## tetragonal Pd2AuIn in P4/mmm, No. 123
r2SCAN meta-GGA results
average volume per atom: 16.6 Å³/atom

## tetragonal NaGaSe2 in I-42d, No. 122
r2SCAN meta-GGA results
average volume per atom: 26.4 Å³/atom

## orthorhombic Ni5OF8 in Immm, No. 71
r²SCAN+U results
average volume per atom: 11.3 Å³/atom

## monoclinic Mg2HgCd2Au2I12 in P21/m, No. 11
r2SCAN meta-GGA results
average volume per atom: 38.4 Å³/atom

## Ba13Ta16O48 in Fm-3m
r2SCAN meta-GGA results
average volume per atom: 13.9 Å³/atom

## orthorhombic Ba2GaVN4 in Cmc21, No. 36
r2SCAN meta-GGA results
average volume per atom: 16.7 Å³/atom

## Rb2Ir3Ge2As in Cmcm
r2SCAN meta-GGA results
average volume per atom: 24.0 Å³/atom

## cubic Cs2NaBiBr6 in Fm-3m, No. 225
r²SCAN+rVV10 results
average volume per atom: 36.4 Å³/atom